When AgCuP4 (space group P21/c) is calculated with DFT (r2SCAN), the density is 4.71 g/cm³, the energy above competing phases is 25 meV/atom and the cohesive energy is 3.48 eV/atom.
When half-Heusler PtScSb is calculated with strained cells' stresses (r2SCAN), the longitudinal modulus, as AMSET was given it is 205 GPa.
When Cu2ThP2 (space group P-3m1) (temperature: 300) is calculated with Boltzmann equation in PET-MAD, on a structure that the potential relaxed and DFT didn't, the mean lattice thermal conductivity at 300 K by the Boltzmann equation in a learned potential is 4.97 W/(m K), the lattice thermal conductivity in its best direction at 300 K by the Boltzmann equation in a learned potential is 6.65 W/(m K), the lattice thermal conductivity in its worst direction at 300 K by the Boltzmann equation in a learned potential is 1.62 W/(m K), the ratio of the best direction's lattice thermal conductivity to the worst's at 300 K by the Boltzmann equation in a learned potential is 4.09, the mean lattice thermal conductivity with one isotope of each element at 300 K by the Boltzmann equation in a learned potential is 5.00 W/(m K) and the mean width of the phonons, as a share of their frequency, at 300 K by the Boltzmann equation in a learned potential is 1.80 %.
When V4Hf3O16 (space group P-1) (temperature: 300) is calculated with hybrid DFT (HSE06), the lattice thermal conductivity along c at 300 K by the Boltzmann equation in HSE06 is 2.03 W/(m K).